DFT results

Ag₂TlFeS₄ (space group #82), on the lattice of Ag2TlInS4 / OFR2 / density of states within about 0.2 eV of the Fermi energy: 0.313 states/eV per atom / spin polarisation of the electronic states near the Fermi level: 5.63 % / largest local magnetic moment (spin contribution): 3.507 μB
Nb₂MoRu (space group #123) / OFR2 / density of states within about 0.2 eV of the Fermi energy: 0.460 states/eV per atom
infinite-layer nickelate GdNiO₂, at 4 GPa / PBEsol / density of states within about 0.2 eV of the Fermi energy: 0.351 states/eV per atom / Fermi velocity averaged over the Fermi surface: 4.406 10⁵ m/s / spin polarisation of the electronic states near the Fermi level: -7.01 % / largest local magnetic moment (spin contribution): 6.848 μB
Mo2ReS4Se2 (space group Cm), -1.5% biaxial strain in the (001) plane / rev-vdW-DF2 (remark: doubtful: the average over energy may be far from the value at the Fermi level itself, and can even change the other way) / density of states within about 0.2 eV of the Fermi energy: 0.520 states/eV per atom
WPtNi₂Al₄ (space group #160), +2.25% uniaxial strain along [11-20], other dimensions held / LDA / density of states within about 0.2 eV of the Fermi energy: 0.573 states/eV per atom
hcp Ti, +0.5% biaxial strain in the (11-20) plane / r2SCAN-L / density of states within about 0.2 eV of the Fermi energy: 1.063 states/eV per atom / Fermi velocity averaged over the Fermi surface: 2.683 10⁵ m/s / E_strain: 0.184 meV/atom / ⟨σ_∥⟩ (tension positive): 0.890 GPa
Ba₂In₇Sn (space group #115), -1.5% uniaxial strain along [110] / PBEsol (remark: doubtful) / density of states within about 0.2 eV of the Fermi energy: 0.284 states/eV per atom
Al₃CoNi (space group #156), on the lattice of Al3NiPt / LDA / density of states within about 0.2 eV of the Fermi energy: 0.597 states/eV per atom